Crystal, Space group, System, Functional, Result
CrPO5, -, "point defect Si_P in a sheet, 1 in 4", DFT (r2SCAN), work function Φ 7.48 eV
PtSe2, R-3m, "sheet, 3 layers", rVV10, calculated min. direct gap 0.794 eV
Cu3Au-type Ir3V, -, "(311) slab, 6.9 Å film", DFT-PBEsol, work function Φ 4.86 eV
D022 NbPd3, I4/mmm, "W substituting for Nb, 1 in 9", SG4, density of electronic states g(E) within roughly 0.4 eV on either side of the Fermi level 0.511 states/eV per atom
Hf3TiBi2P2, P3m1, "Ge substituting for Bi (next to 6 Hf), 1 in 8", DFT-PBEsol, ΔE_sub -0.20 eV
CuMgCa, P4/nmm, "point defect Au_Cu, 25% Au", hybrid DFT (HSE06), density of electronic states g(E) within roughly 0.4 eV on either side of the Fermi level 0.451 states/eV per atom
WPt5Cu4, P4/mmm, "(110) surface, 5.9 Å film", DFT (r2SCAN), density of electronic states g(E) within roughly 0.2 eV on either side of the Fermi level 0.695 states/eV per atom
Sn2SrGe2, P-3m1, -, DFT (r2SCAN), ΔH_f -0.26 eV atom⁻¹